Calculated properties

Task: estimate the optB88-vdW//rev-vdW-DF2 result for the surface reaction SiCl₃I_ads → SiCl₂I_ads + Cl_ads on NiSi(010) terminated by both Ni and Si atoms (axis convention b < a < c) (remark: the same calculation in rev-vdW-DF2 missed its lab check; only an estimate, as no saddle converged).
Answer: ETS − EIS, with the adsorbed reactant as initial state 0.17 eV and ETS − E(gas-phase reactant) -0.54 eV

Q: What does RPBE//rev-vdW-DF2 give for the reaction NO* → N* + O* on Al/Cu-terminated θ-CuAl2(101)?
A: The ETS − EIS, with the adsorbed reactant as initial state is 0.07 eV.

Task: estimate the rev-vdW-DF2 result for the reaction Rh(C2H4)2(Cp)* → Rh(C2H4)2* + (Cp)* on Rh(100) (remark: this method missed its lab check; an adsorbate's ring lies on the surface, and has nearly left its metal; the barrier may be too low, as DFT didn't follow the whole path).
Answer: ETS − EIS, with the adsorbed reactant as initial state 0.21 eV

Task: estimate the optB88-vdW//rev-vdW-DF2 result for dissociation of adsorbed Si(CH₃)₃ into adsorbed Si(CH₃)₂ and CH₃ on Al/Cu-terminated η2-CuAl(001) (axis setting b < c < a) (remark: the same calculation in rev-vdW-DF2 missed its lab check).
Answer: ETS − EIS, with the adsorbed reactant as initial state 0.93 eV

Task: estimate the optB88-vdW//rev-vdW-DF2 result for the reaction cyclo[CH(SiCl₃)CHCHCHCH]* → cyclo[CH(SiCl₂)CHCHCHCH]* + Cl* on Si-terminated Mo₅Si₃(110) (remark: the same calculation in rev-vdW-DF2 missed its lab check).
Answer: ETS − EIS, with the adsorbed reactant as initial state 0.94 eV and ETS − E(gas-phase reactant) -0.74 eV

Task: estimate the optB88-vdW//rev-vdW-DF2 result for the reaction IrCp(CO)2* → Ir(CO)2* + (Cp)* on Ir(211) precovered with 5.5 H per nm² (cell cross-section 1.82 nm^2) (remark: the same calculation in rev-vdW-DF2 missed its lab check on clean surfaces' barriers; an adsorbate's ring lies on the surface, and has nearly left its metal; the saddle is mainly another motion than the bond's breaking).
Answer: ETS − EIS, with the adsorbed reactant as initial state 0.13 eV

Task: estimate the optB88-vdW//rev-vdW-DF2 result for the reaction Si2H6* → 2 SiH3* on Ni-terminated δ-Ni2Si(100) (axes b < a < c) precovered with 2.9 PF3 per nm² (cell cross-section 1.05 nm^2) (remark: the same calculation in rev-vdW-DF2 missed its lab check on clean surfaces' barriers; the layer rearranges into a higher form than its reference, and a lower one may exist; it may split as it lands; the barrier may be too high, as the path starts above the reactants' lowest state; the saddle has no imaginary mode on a rigid slab; the barrier may be too low, as DFT didn't follow the whole path; an earlier saddle may be higher).
Answer: ETS − EIS, with the adsorbed reactant as initial state 0.88 eV

Task: estimate the r2SCAN+rVV10//rev-vdW-DF2 result for decomposition of adsorbed CH₃C(C)CH to adsorbed CH₃CC and adsorbed CH on Al/Ru-terminated RuAl(110) (remark: the same calculation in rev-vdW-DF2 missed its lab check; the slab's lower magnetic state isn't used).
Answer: ETS − EIS, with the adsorbed reactant as initial state 0.74 eV

Task: estimate the optB88-vdW//rev-vdW-DF2 result for the dissociation of adsorbed Ni(CH₃)Cl into adsorbed NiCl and CH₃ on the Al-terminated NiAl(100) surface (remark: the same calculation in rev-vdW-DF2 missed its lab check; the saddle has no imaginary mode on a rigid slab).
Answer: ETS − EIS, with the adsorbed reactant as initial state 0.46 eV

Q: What does rev-vdW-DF2 give for the reaction RuOF4* → RuF4* + O* on Ru(0001) precovered with 7.9 CO per nm² (1.02 nm² cell) (remark: this method missed its lab check on clean surfaces' barriers)?
A: The ETS − EIS, with the adsorbed reactant as initial state is 0.17 eV, the ETS − E(gas-phase reactant) is -3.73 eV and the change in transition-state energy from the clean surface, with both energies relative to the gas is 0.82 eV.

Q: What does r2SCAN+rVV10//rev-vdW-DF2 give for the surface reaction CCO_ads → C2_ads + O_ads on Mo(321) with 18.9 × 10¹⁴ cm⁻² of preadsorbed O (cell cross-section 1.11 nm^2) (remark: the same calculation in rev-vdW-DF2 missed its lab check on clean surfaces' barriers; the surface itself rearranges; the layer rearranges into a lower form than its reference; an adsorbed state may be short-lived; the layer has a lower arrangement that the search missed; the barrier may be too high, as the path starts above the reactants' lowest state; counts from the reactant's rearranged layer; the top may be too high, as its layer is in a higher form than the reactant's; may include a further rebuilding of the surface)?
A: The ETS − EIS, with the adsorbed reactant as initial state is 3.39 eV.

Task: estimate the r2SCAN+rVV10//rev-vdW-DF2 result for SiI₃OCH(CH₃)₂* dissociation to SiI₂OCH(CH₃)₂* + I* on the Ti₅Si₃(0001) surface exposing both Si and Ti (remark: the same calculation in rev-vdW-DF2 missed its lab check; run without spin, with rev-vdW-DF2's change with spin added; the program warned about an electronic state; an adsorbate has partly split; it probably has a faster way to split).
Answer: ETS − EIS, with the adsorbed reactant as initial state 0.11 eV